compound, space group, functional, computed band gap [eV], measured
rhombohedral La6GeTe7, No. 146, HSE06, 0.87, -
tetragonal K2Zn3H8, No. 100, HSE06, 3.59, -
rhombohedral GaVCl3, No. 161, HSE06, 3.69, -
rhombohedral Sr2Cd2P2Se, No. 166, HSE06, 1.86, -
monoclinic BeIn2S4, No. 7, r2SCAN+rVV10, 2.29, -
Ga4AlN5, I-4m2, r²SCAN, 2.38, "Al0.2Ga0.8N (alloy, P63mc): optical gap = 3.88 eV (film, 298 K, n-type, on sapphire, transmission cut-off near 320 nm, optical transmission)"
ScAlAs2, I-42d, HSE06+D3, 1.92, -
rhombohedral LaHf2NbC2N2, No. 166, r²SCAN, 0.00, -